Calculated properties

DFT (r2SCAN) run on InGaZnO₄ with an amorphous structure, O atom (bonded to 1 In, 1 Ga and 1 Zn; 3.56 Å from the defect) at an O vacancy (charge 0; the missing O was bonded to 1 In and 3 Zn; nearest metals Zn at 1.6 Å, In at 1.7 Å, Zn at 1.8 Å, Zn at 2.8 Å and Zn at 3.3 Å) (remark: not checked against measurements; a learned potential made the glass; includes a lasting rearrangement of the glass; with the core hole its sign may differ) finished: initial-state chemical shift of the O 1s binding energy from its mean in the defect-free film = -0.12 eV, ΔE_B(O 1s, initial state) with respect to the same site in the defect-free cell = -0.19 eV